Crystal	Case	Method	Distance from La to O (the 5th to 6th nearest O) [Å]	Stretching force constant between La and O (the 5th to 6th nearest O) [eV/Å²]
β-gallium(III) oxide	point defect La_Ga, oct. Ga site, charge state 0	DFT-r2SCAN	2.45	3.5